Simulation summary

At the r2SCAN + Boltzmann transport with a constant mean free path level, C15 Laves phase BaPd2 [Fd-3m] (r²SCAN geometry) (remark: not checked against measurements) shows a transverse orbital magnetoresistance Δρ/ρ (averaged over three axes, with field times mean free path at 100 T nm) of 2.4 %, a transverse orbital magnetoresistance Δρ/ρ (averaged over three axes, with field times mean free path at 1000 T nm) of 120 %, a longitudinal orbital magnetoresistance Δρ/ρ (averaged over three axes, with field times mean free path at 100 T nm) of 0.41 % and a longitudinal orbital magnetoresistance Δρ/ρ (averaged over three axes, with field times mean free path at 1000 T nm) of 6.4 %.
At the r2SCAN + Boltzmann transport with a constant mean free path level, CGe3Lu5 [P63/mcm] (r²SCAN geometry) (remark: not checked against measurements) shows a transverse orbital magnetoresistance Δρ/ρ (averaged over three axes, with field times mean free path at 100 T nm) of 3.0 %, a transverse orbital magnetoresistance Δρ/ρ (averaged over three axes, with field times mean free path at 1000 T nm) of 63 %, a longitudinal orbital magnetoresistance Δρ/ρ (averaged over three axes, with field times mean free path at 100 T nm) of 1.5 % and a longitudinal orbital magnetoresistance Δρ/ρ (averaged over three axes, with field times mean free path at 1000 T nm) of 23 %.
At the LAK + Boltzmann transport with a constant mean free path level, GeN2Sr2 [Cmce] (r2SCAN-optimized geometry with lattice parameters a < b < c) (remark: not checked against measurements; its Fermi surface is small, so slight doping could change this greatly) shows a transverse orbital magnetoresistance Δρ/ρ (averaged over three axes, with field times mean free path at 100 T nm) of 10 %, a transverse orbital magnetoresistance Δρ/ρ (averaged over three axes, with field times mean free path at 1000 T nm) of 220 %, a longitudinal orbital magnetoresistance Δρ/ρ (averaged over three axes, with field times mean free path at 100 T nm) of 6.1 % and a longitudinal orbital magnetoresistance Δρ/ρ (averaged over three axes, with field times mean free path at 1000 T nm) of 41 %.
According to r2SCAN+SOC + Boltzmann transport with a constant mean free path, B5Ca2Os3 [C2] (crystal structure from r²SCAN, cell edges b, c, a in order of increasing length) (remark: not checked against measurements) has a transverse orbital magnetoresistance Δρ/ρ (averaged over three axes, with field times mean free path at 100 T nm) of 0.85 %, a transverse orbital magnetoresistance Δρ/ρ (averaged over three axes, with field times mean free path at 1000 T nm) of 24 %, a longitudinal orbital magnetoresistance Δρ/ρ (averaged over three axes, with field times mean free path at 100 T nm) of 0.69 % and a longitudinal orbital magnetoresistance Δρ/ρ (averaged over three axes, with field times mean free path at 1000 T nm) of 25 %.
According to r2SCAN+SOC + Boltzmann transport with a constant mean free path, Bi2S6Ta3 [P63/mcm] (r²SCAN geometry) (remark: not checked against measurements) has a transverse orbital magnetoresistance Δρ/ρ (averaged over three axes, with field times mean free path at 100 T nm) of 5.2 %, a transverse orbital magnetoresistance Δρ/ρ (averaged over three axes, with field times mean free path at 1000 T nm) of 78 %, a longitudinal orbital magnetoresistance Δρ/ρ (averaged over three axes, with field times mean free path at 100 T nm) of 0.24 % and a longitudinal orbital magnetoresistance Δρ/ρ (averaged over three axes, with field times mean free path at 1000 T nm) of 2.7 %.
According to LAK + Boltzmann transport with a constant mean free path, Bi2Pd5 [C2/m] (crystal structure from r²SCAN, cell edges b, c, a in order of increasing length) (remark: not checked against measurements) has a transverse orbital magnetoresistance Δρ/ρ (averaged over three axes, with field times mean free path at 100 T nm) of 3.8 %, a transverse orbital magnetoresistance Δρ/ρ (averaged over three axes, with field times mean free path at 1000 T nm) of 75 %, a longitudinal orbital magnetoresistance Δρ/ρ (averaged over three axes, with field times mean free path at 100 T nm) of 2.2 % and a longitudinal orbital magnetoresistance Δρ/ρ (averaged over three axes, with field times mean free path at 1000 T nm) of 33 %.
At the HSE06 + Boltzmann transport with a constant mean free path level, LaPd2Si2 [I4/mmm] (r²SCAN geometry) (remark: not checked against measurements) shows a transverse orbital magnetoresistance Δρ/ρ (averaged over three axes, with field times mean free path at 100 T nm) of 0.73 %, a transverse orbital magnetoresistance Δρ/ρ (averaged over three axes, with field times mean free path at 1000 T nm) of 19 %, a longitudinal orbital magnetoresistance Δρ/ρ (averaged over three axes, with field times mean free path at 100 T nm) of 0.23 % and a longitudinal orbital magnetoresistance Δρ/ρ (averaged over three axes, with field times mean free path at 1000 T nm) of 9.6 %.
At the HSE06 + Boltzmann transport with a constant mean free path level, Nb5P4Pd4 [I4/m] (r²SCAN geometry) (remark: not checked against measurements) shows a transverse orbital magnetoresistance Δρ/ρ (averaged over three axes, with field times mean free path at 100 T nm) of 2.3 %, a transverse orbital magnetoresistance Δρ/ρ (averaged over three axes, with field times mean free path at 1000 T nm) of 65 %, a longitudinal orbital magnetoresistance Δρ/ρ (averaged over three axes, with field times mean free path at 100 T nm) of 1.0 % and a longitudinal orbital magnetoresistance Δρ/ρ (averaged over three axes, with field times mean free path at 1000 T nm) of 22 %.
At the r2SCAN+SOC + Boltzmann transport with a constant mean free path level, Zr2Ni7 [C2/m] (r2SCAN structure, axes a < c < b) (remark: not checked against measurements) shows a transverse orbital magnetoresistance Δρ/ρ (averaged over three axes, with field times mean free path at 100 T nm) of 2.5 %, a transverse orbital magnetoresistance Δρ/ρ (averaged over three axes, with field times mean free path at 1000 T nm) of 61 %, a longitudinal orbital magnetoresistance Δρ/ρ (averaged over three axes, with field times mean free path at 100 T nm) of 1.1 % and a longitudinal orbital magnetoresistance Δρ/ρ (averaged over three axes, with field times mean free path at 1000 T nm) of 22 %.
According to HSE06 + Boltzmann transport with a constant mean free path, Mg2Ir5GaB2 [P4/mbm] (r2SCAN structure) (remark: not checked against measurements) has a transverse orbital magnetoresistance Δρ/ρ (averaged over three axes, with field times mean free path at 100 T nm) of 3.3 %, a transverse orbital magnetoresistance Δρ/ρ (averaged over three axes, with field times mean free path at 1000 T nm) of 71 %, a longitudinal orbital magnetoresistance Δρ/ρ (averaged over three axes, with field times mean free path at 100 T nm) of 2.0 % and a longitudinal orbital magnetoresistance Δρ/ρ (averaged over three axes, with field times mean free path at 1000 T nm) of 36 %.
At the r2SCAN+SOC + Boltzmann transport with a constant mean free path level, HgTaS2 [R-3m] (r2SCAN structure) (remark: not checked against measurements; without dispersion, so weakly bound layers or chains may lie too far apart; the lattice has imaginary phonons at 295 K in one or more functionals) shows a transverse orbital magnetoresistance Δρ/ρ (averaged over three axes, with field times mean free path at 100 T nm) of 0.68 %, a transverse orbital magnetoresistance Δρ/ρ (averaged over three axes, with field times mean free path at 1000 T nm) of 29 %, a longitudinal orbital magnetoresistance Δρ/ρ (averaged over three axes, with field times mean free path at 100 T nm) of 0.30 % and a longitudinal orbital magnetoresistance Δρ/ρ (averaged over three axes, with field times mean free path at 1000 T nm) of 14 %.
At the r2SCAN+SOC + Boltzmann transport with a constant mean free path level, LiPd2Sn [Fm-3m] (r2SCAN structure) (remark: not checked against measurements; the lattice has imaginary phonons at 295 K in one or more functionals) shows a transverse orbital magnetoresistance Δρ/ρ (averaged over three axes, with field times mean free path at 100 T nm) of 0.75 %, a transverse orbital magnetoresistance Δρ/ρ (averaged over three axes, with field times mean free path at 1000 T nm) of 21 %, a longitudinal orbital magnetoresistance Δρ/ρ (averaged over three axes, with field times mean free path at 100 T nm) of 0.13 % and a longitudinal orbital magnetoresistance Δρ/ρ (averaged over three axes, with field times mean free path at 1000 T nm) of 4.4 %.
According to LAK + Boltzmann transport with a constant mean free path, Y2Zn17 [R-3m] (r²SCAN geometry) (remark: not checked against measurements) has a transverse orbital magnetoresistance Δρ/ρ (averaged over three axes, with field times mean free path at 100 T nm) of 4.3 %, a transverse orbital magnetoresistance Δρ/ρ (averaged over three axes, with field times mean free path at 1000 T nm) of 95 %, a longitudinal orbital magnetoresistance Δρ/ρ (averaged over three axes, with field times mean free path at 100 T nm) of 2.4 % and a longitudinal orbital magnetoresistance Δρ/ρ (averaged over three axes, with field times mean free path at 1000 T nm) of 30 %.
At the r2SCAN + Boltzmann transport with a constant mean free path level, Zr3O [R-3c] (r2SCAN structure) (remark: not checked against measurements) shows a transverse orbital magnetoresistance Δρ/ρ (averaged over three axes, with field times mean free path at 100 T nm) of 2.7 %, a transverse orbital magnetoresistance Δρ/ρ (averaged over three axes, with field times mean free path at 1000 T nm) of 71 %, a longitudinal orbital magnetoresistance Δρ/ρ (averaged over three axes, with field times mean free path at 100 T nm) of 1.0 % and a longitudinal orbital magnetoresistance Δρ/ρ (averaged over three axes, with field times mean free path at 1000 T nm) of 14 %.
According to LAK + Boltzmann transport with a constant mean free path, tetragonal LaC2 [I4/mmm] (r2SCAN structure) (remark: not checked against measurements) has a transverse orbital magnetoresistance Δρ/ρ (averaged over three axes, with field times mean free path at 100 T nm) of 0.88 %, a transverse orbital magnetoresistance Δρ/ρ (averaged over three axes, with field times mean free path at 1000 T nm) of 15 %, a longitudinal orbital magnetoresistance Δρ/ρ (averaged over three axes, with field times mean free path at 100 T nm) of 0.15 % and a longitudinal orbital magnetoresistance Δρ/ρ (averaged over three axes, with field times mean free path at 1000 T nm) of 3.3 %.
At the r2SCAN+SOC + Boltzmann transport with a constant mean free path level, AsF6Hg2 [C2/m] (r²SCAN geometry, a < c < b setting) (remark: not checked against measurements; without dispersion, so weakly bound layers or chains may lie too far apart) shows a transverse orbital magnetoresistance Δρ/ρ (averaged over three axes, with field times mean free path at 100 T nm) of 0.22 %, a transverse orbital magnetoresistance Δρ/ρ (averaged over three axes, with field times mean free path at 1000 T nm) of 22 %, a longitudinal orbital magnetoresistance Δρ/ρ (averaged over three axes, with field times mean free path at 100 T nm) of 0.009 % and a longitudinal orbital magnetoresistance Δρ/ρ (averaged over three axes, with field times mean free path at 1000 T nm) of 0.51 %.